Calculated properties

An O atom (bonded to 1 Ga and 2 Zn at 1.80 to 1.97 Å) in amorphous InGaZnO4 of low density (5.53 g/cm³) (defect-free, quenched sample 1) was studied in HSE06 on r²SCAN geometries (remark: such values missed their lab check; a learned potential made the glass; the sign means little, as η is near 1), where its electric quadrupole coupling constant C_Q of the O-17 nucleus equals 4.73 MHz.